Computed values

Y4SnS2 in Cmcm by r²SCAN+rVV10 → number of 3p electrons per sulfur atom in filled states 4.6, normalized first moment of the occupied S 3p projected density of states about E_F -5.22 eV
C4H6N6O5 in P21 by r²SCAN+rVV10 → b-axis hole mass m_h,b 4.0 m₀, effective hole mass along a direction tilted 3° from the normal to the b–c plane 7.1 m₀, hole effective mass at 3 degrees from the crystallographic c direction 11 m₀
intermetallic Ca2La3Pd2 in C2/m by r2SCAN → V/N 32 Å³ per atom
cesium gold sulfide (CsAuS2) in P4/mbm by r²SCAN+rVV10 → V/N 28 Å³ per atom
UTeF in P-6m2 by r2SCAN → magnetic moment at the U site 2.47 Bohr magnetons, magnetic moment at the Te site -0.05 Bohr magnetons
silver tin selenide (AgSnSe2) in P4/mmm by r2SCAN → wavelength at the reflectance minimum 650 nm, reflectivity at the dip wavelength 30 %
lithium palladium tin oxide (Li4PdSnO6) in C2 by r²SCAN shifted to the HSE06 gap → direct absorption edge (α = 1 μm⁻¹) 3.96 eV, theoretical offset of the absorption onset above the band gap 0.32 eV, direct absorption edge (α = 10 μm⁻¹) 4.14 eV, α_direct at λ = 589 nm 0.00 per μm, η_max of an ideal 0.5 μm thick solar cell (direct transitions only) 0.1 %
mercury cadmium telluride (HgCd2Te3) in Cmc21 by r²SCAN+rVV10 → elastic stiffness C11 60.5 GPa, elastic stiffness C12 36.3 GPa, elastic stiffness C13 29.1 GPa, elastic stiffness C22 60.5 GPa, elastic stiffness C23 29.2 GPa, elastic stiffness C33 72.8 GPa